When the gas-phase reaction ZrCp(NMe2)3 → ZrCpH(NMe2)2 + MeN=CH2 is calculated with PBE0-D3(BJ) (remark: not checked against measurements), the H_TS − H_reactants at 298 K, single step is 193.6 kJ mol⁻¹ and the entropy change from reactants to transition state at 298 K and 1 bar, one step is -16 J/(mol K).

We ran ωB97M-V//PBE0-D3(BJ) on the gas-phase reaction AlI3 + H2O → AlI2(OH) + HI (remark: not checked against measurements; the saddle lies below the separated products; the reactants first form a complex; the barrier from the reactants' complex may be much higher) and found that its H_TS − ΣH(separated reactants) at 298 K, one step is -7.4 kJ mol⁻¹, its single-step Gibbs energy of the transition state relative to separated reactants at 298 K and 1 bar is 31 kJ mol⁻¹, its single-step Gibbs energy of the transition state relative to separated reactants at 500 K and 1 bar is 58 kJ mol⁻¹ and its single-step Gibbs energy of the transition state relative to separated reactants at 700 K and 1 bar is 84 kJ mol⁻¹.

We ran CCSD(T)//PBE0-D3(BJ) on the gas-phase reaction TiH(OiPr)3 → Ti(OiPr)2 + iPrOH (remark: not checked against measurements; the saddle lies below the separated products; the products need a change of spin) and found that its H_TS − H_reactants at 298 K, single step is 235.1 kJ mol⁻¹.

When the gas-phase reaction MoOF3 + H2 → Mo(O)HF2 + HF is calculated with ωB97M-V//PBE0-D3(BJ) (remark: not checked against measurements), the H_TS − ΣH(separated reactants) at 298 K, one step is 92.6 kJ mol⁻¹, the single-step Gibbs energy of the transition state relative to separated reactants at 298 K and 1 bar is 131 kJ mol⁻¹, the single-step Gibbs energy of the transition state relative to separated reactants at 500 K and 1 bar is 157 kJ mol⁻¹ and the single-step Gibbs energy of the transition state relative to separated reactants at 700 K and 1 bar is 183 kJ mol⁻¹.

We ran PBE0-D3(BJ)//ωB97X-D3(BJ) on gas-phase ligand exchange between RhCl3 and Zn(C2H5)2 to form Rh(C2H5)Cl2 and Zn(C2H5)Cl (remark: not checked against measurements; a ground state's spin is unsure) and found that its singlet TS enthalpy relative to isolated reactants (T = 298 K) is -37.1 kJ mol⁻¹.

We ran PBE0-D3(BJ)//ωB97X-D3(BJ) on the gas-phase protolysis CoCp2 + HCl → CoCpCl + CpH (remark: the same calculation in ωB97M-V missed its lab check on activation energies; a lower saddle may exist) and found that its Δ‡H at 298 K (doublet PES, referenced to separated reactants) is 91.3 kJ mol⁻¹.

We ran r2SCAN-D4//ωB97X-D3(BJ) on the gas-phase reaction of Rh(CH2CHCH2)(CO) with H2O giving the oxidative-addition product RhH(CH2CHCH2)(OH)(CO) (remark: the same calculation in ωB97M-V missed its lab check on activation energies) and found that its singlet TS enthalpy relative to isolated reactants (T = 298 K) is 14.7 kJ mol⁻¹.

When the gas-phase reaction P(NiPr2)3 → PH(NiPr2)2 + iPrN=CMe2 is calculated with ωB97M-V//PBE0-D3(BJ) (remark: not checked against measurements), the H_TS − H_reactants at 298 K, single step is 330.6 kJ mol⁻¹, the single-step Gibbs free energy barrier at 298 K and 1 bar is 325 kJ mol⁻¹, the single-step Gibbs free energy barrier at 500 K and 1 bar is 322 kJ mol⁻¹ and the single-step Gibbs free energy barrier at 700 K and 1 bar is 319 kJ mol⁻¹.

We ran PBE0-D3(BJ) on the gas-phase reaction ScMe3 + NH3 → ScMe2(NH2) + CH4 (remark: not checked against measurements; the reactants first form a complex; the barrier from the reactants' complex may be much higher) and found that its H_TS − ΣH(separated reactants) at 298 K, one step is -72.3 kJ mol⁻¹ and its ΔS^‡ of the elementary step at 298 K and 1 bar, vs. separated reactants is -161 J/(mol K).

We ran CCSD(T)//PBE0-D3(BJ) on the gas-phase reaction Li(NEtMe) → LiH + MeN=CHMe (remark: not checked against measurements; the saddle lies below the separated products) and found that its H_TS − H_reactants at 298 K, single step is 86.3 kJ mol⁻¹.

When the gas-phase reaction Ti(iBu)(NMe2)3 → TiH(NMe2)3 + Me2C=CH2 is calculated with ωB97M-V//PBE0-D3(BJ) (remark: not checked against measurements), the H_TS − H_reactants at 298 K, single step is 136.5 kJ mol⁻¹, the single-step Gibbs free energy barrier at 298 K and 1 bar is 139 kJ mol⁻¹, the single-step Gibbs free energy barrier at 500 K and 1 bar is 140 kJ mol⁻¹ and the single-step Gibbs free energy barrier at 700 K and 1 bar is 141 kJ mol⁻¹.

We ran ωB97M-V on the gas-phase reaction WCl6 + SiH4 → WHCl5 + SiH3Cl (remark: not checked against measurements) and found that its H_TS − ΣH(separated reactants) at 298 K, one step is 85.3 kJ mol⁻¹, its single-step Gibbs energy of the transition state relative to separated reactants at 298 K and 1 bar is 120 kJ mol⁻¹, its single-step Gibbs energy of the transition state relative to separated reactants at 500 K and 1 bar is 145 kJ mol⁻¹, its single-step Gibbs energy of the transition state relative to separated reactants at 700 K and 1 bar is 168 kJ mol⁻¹ and its ΔS^‡ of the elementary step at 298 K and 1 bar, vs. separated reactants is -118 J/(mol K).

We ran r2SCAN-D4//PBE0-D3(BJ) on the gas-phase reaction TaHF4 → TaF3 + HF (remark: not checked against measurements; the saddle lies below the separated products) and found that its H_TS − H_reactants at 298 K, single step is 275.2 kJ mol⁻¹.

When the gas-phase reaction Al(CH2CHCH2)Cl2 → Al(CH2CHCH)Cl + HCl is calculated with ωB97M-V//PBE0-D3(BJ) (remark: this method missed its lab check on main-group barriers; the saddle lies below the separated products), the transition-state enthalpy relative to reactants at 298 K, one step is 223.2 kJ mol⁻¹.

We ran PBE0-D3(BJ) on the gas-phase reaction RhCl(CO)2 + H2 → RhH(CO)2 + HCl (remark: not checked against measurements; the saddle lies below the separated products; a lower saddle may have been missed; oxidative addition wasn't searched) and found that its H_TS − ΣH(separated reactants) at 298 K, one step is 28.6 kJ mol⁻¹ and its ΔS^‡ of the elementary step at 298 K and 1 bar, vs. separated reactants is -109 J/(mol K).

We ran r2SCAN-D4//ωB97M-V on the gas-phase reaction Sc(acac)3 → Sc(acac)2(CH3) + CH3C(O)CHCO (acac: acetylacetonate) (remark: the same calculation in ωB97M-V missed its lab check on main-group barriers; the saddle lies below the separated products; a bond opens before this saddle, over an unknown barrier) and found that its transition-state enthalpy relative to reactants at 298 K, one step is 296.7 kJ mol⁻¹.